Calculated properties

## slab of Ge(111) whose top-layer atoms are each capped with one H, etch step (*Ge)GeBr3 + Br2(g) → *GeBr + GeBr4(g) (Br2 breaking the last Ge-Ge back bond), 1.25 nm² cell
r2SCAN+rVV10 results
length of the newly formed Ge–Br bond in the product: 2.35 Å